Computed values

r2SCAN+rVV10 run on Mn5FeCo6 [Cmmm] finished: theoretical band gap = 0.0 eV
HSE run on V5MnRu4 [P4/mmm], (110) surface, 8.3 Å film finished: theoretical band gap = 0.0 eV